Calculations on HF(aq) cleavage of Si-O in Si(CH2CH2CF3)(OH)2-OSiH3, a model cluster for a low-k film or a monolayer of silane (3 further explicit waters, etchant at 1 mol/L, associative path) with PBE0-D3(BJ)/SMD//B3LYP-D4 (remark: this method missed its lab check) yield a Gibbs energy of activation at 25 °C taken as the largest increase from the reactants or any preceding minimum of 65.7 kJ/mol and a log10 of the reaction rate per bond in 1/s from the Eyring equation at 25 °C with 1 M etchant of 1.3.
With DFT-HSE06, we obtain for O-site F (F_O) in wurtzite BeO (space group P63mc) (net spin 1 μB at charge -2 and 0 μB at charge -3, in a metastable form at charge -3) (remark: one charge is never the lowest (negative U); such energies were too low in their lab check) a vertical photoionization energy for electron emission from charge state -3 of 2.35 eV and a classical (Franck-Condon) emission energy for radiative hole capture at charge -3 of 7.21 eV.
With RPBE ΔSCF on r2SCAN+rVV10 geometries, we obtain for a surface Co atom (bonded to 9 Co, and to 2 C of the adsorbate; 0.2 Å above the adsorbate-free surface's top heavy atom; one of 2 alike) beside intact adsorbed benzotriazole on clean Co(0001) (coverage 1.19 per nm²) (remark: its lab check passed, but had no case like this; its calibration, in a metal, may not carry over; about the mean of a spin-split line) a binding energy of the Co 2p3/2 photoemission line (zero at the Fermi level, calibrated using one measured line) of 778.15 eV.
Calculations on interstitial Cu next to Si-site Zr (Cu_i–Zr_Si) in alpha-quartz SiO2 (charge +2, spin 1/2, about C1 symmetry, nucleus: Cu with 4 O at 1.88 to 2.28 Å, part of the defect and with the most spin) with DFT-HSE06 (remark: not checked against measurements; the sign means little, as η is near 1) yield a ⁶³Cu NQCC (eQV_zz/h) of 75.8 MHz and a nuclear quadrupole coupling asymmetry η of 0.99.
Calculations on CH3CH* → CH3* + CH* on Si/Ti-terminated Ti5Si3(0001) with harmonic transition-state theory on optB88-vdW//rev-vdW-DF2 (remark: the same calculation in rev-vdW-DF2 missed its lab check on barriers; the program warned about an electronic state) yield a log₁₀ of the forward rate constant kf (s⁻¹) at 200 °C of 2.6, a log₁₀ of the forward rate constant kf (s⁻¹) at 300 °C of 4.6, a log₁₀ of the forward rate constant kf (s⁻¹) at 400 °C of 6.1 and a log10 of the reverse reaction rate per site in s⁻¹ at unit coverages and 300 °C of -3.6.
With PBEsol on HSE06 geometries, we obtain for Hf-site Sn (Sn_Hf) in zircon-type HfSiO4 (charge -1, spin 1/2, about D2d symmetry, nucleus: Si with 4 O at 1.61 to 1.63 Å, 3.65 Å from the atom with the most spin, mean of 4 alike) (remark: this charge is never the stable one) a net spin within the atom's Voronoi cell of 0.006 electrons.
With RPBE//r2SCAN+rVV10, we obtain for the etch step (*NH)2(*O)Si(OH) + H2O(g) + H2O(g) → (*NH)2Si(OH)2 + *OH + H2O(g) (H2O breaking the Si-O back bond, with a second H2O as the proton's relay) on non-crystalline Si2N2O with functional groups at areal densities of 1.7 nm⁻² (NH2), 3.4 nm⁻² (OH) and 3.4 nm⁻² (NH) (at the Si that starts bonded to O at 1.62, O at 1.66, N at 1.70 and N at 1.73 Å, whose 1.66 Å bond breaks, 1.18 nm² cell) (remark: r2SCAN+rVV10 missed its lab check on barriers; its edge-sharing tetrahedra may be unusually reactive; one patch of a glass that a learned potential made; one site of one small amorphous model; the surface is metastable, as it has a lower form) an intrinsic activation barrier (referenced to the adsorbed reactants) of 2.63 eV, a ΔETS vs. isolated reactants of 1.98 eV and a transition-state energy relative to the adsorbed products of 2.20 eV.
Calculations on the etch step *Ga + *NH2 + HF(g) + H2O(g) → *Ga-F + H2O(g) + NH3(g) (HF turning NH2 into NH3, with H2O as the proton's relay) on GaN(0001), with NH2 on three in four of the top Ga atoms and NH3 on the rest (1.05 nm² cell) with HSE06-D3(BJ)//r2SCAN+rVV10 (remark: not checked against measurements; the polar slab has an unscreened field) yield a total co-adsorption energy of the two molecules in the initial state, negative for binding of -0.96 eV, an energy change of reaction, separated reactants to products after desorption of -1.15 eV and a reaction energy from the separated reactants to the adsorbed products, before desorption of -0.03 eV.